HSE06 predicts that a silver-for-gallium substitution in GaN (charge 0, spin 1, about Cs symmetry, nucleus: Ga with 4 N at 1.92 to 1.95 Å, 3.85 Å from the atom with the most spin, mean of 2 alike) (remark: the isotropic part lacks core polarization) has an isotropic hf interaction constant a of ⁶⁹Ga of -10.1 MHz and a Ga-69 dipolar hyperfine constant A_dip (A∥ = A_iso + 2A_dip) of 1.08 MHz.